DFT results

BEEF-vdW run on tetragonal intermetallic Sr2MgAu3Al4 (P-4m2, tetragonal), neutral Mg antisite on the Au site (4-fold site), pure-element reservoirs, 30-atom supercell (remark: doubtful: it includes the strain energy of another functional's geometry) finished: formation enthalpy = 1.2 eV
PBEsol run on orthorhombic intermetallic Ti6InBi (Amm2, orthorhombic), neutral Bi vacancy, pure-element reservoirs, 32-atom supercell finished: formation enthalpy = 3.7 eV
HSE06 run on Mg2IrSi2 (P4/mbm), neutral Mg vacancy, 40-atom cell, from the pure elements (remark: doubtful: it includes the strain energy of another functional's geometry) finished: formation enthalpy = 1.8 eV
PBEsol run on orthorhombic Ba3PtAs4 (barium platinum arsenide) (Immm, orthorhombic), neutral Ba vacancy (8-fold site), pure-element reservoirs, 40-atom supercell (remark: doubtful: it relaxed to a cell whose proportions differ from the given one's by over 8%) finished: formation enthalpy = 3.5 eV
LDA run on hexagonal SnSi2Ge3 (P63mc, hexagonal), neutral Ge vacancy (next to 4 Si), pure-element reservoirs, 36-atom supercell (remark: doubtful: it includes the strain energy of another functional's geometry) finished: formation enthalpy = 2.6 eV
PBEsol run on In4AlSb5 (I-4), neutral In interstitial, 40-atom cell, from the pure elements (remark: doubtful) finished: formation enthalpy = 1.3 eV
OFR2 run on orthorhombic TaNbMo2S8 (tantalum niobium molybdenum sulfide) (Pmm2, orthorhombic), neutral Ta antisite on the Mo site (site 2 of 2), pure-element reservoirs, 24-atom supercell (remark: doubtful: it includes the strain energy of another functional's geometry) finished: formation enthalpy = -0.8 eV
r²SCAN+rVV10 run on tetragonal intermetallic RhCo5Pt2 (I4/mmm, tetragonal), neutral Rh vacancy, pure-element reservoirs, 32-atom supercell (remark: doubtful: it includes the strain energy of another functional's geometry) finished: formation enthalpy = 1.9 eV